{"compound": "Fr4Ca3Br10", "space_group": "I4/mmm", "method": "r2SCAN+rVV10", "4p-projected electron count per Br site in the occupied bands": 5.8, "normalized first moment of the occupied Br 4p projected density of states about the VBM [eV]": -0.96}
{"compound": "intermetallic Sc3PdAuIn3", "space_group": "P-6, hexagonal", "method": "r2SCAN", "R at λ = 450 nm [%]": 47, "R at λ = 550 nm [%]": 54, "R at λ = 633 nm [%]": 57, "R at λ = 650 nm [%]": 58}
{"compound": "intermetallic Ti4Rh2In5", "space_group": "P2/m, monoclinic", "method": "r2SCAN", "net spin moment [μ_B/atom]": 0.00}
{"compound": "Ca3Pt7Au2", "space_group": "R-3m", "method": "r2SCAN", "bulk modulus [GPa]": 151}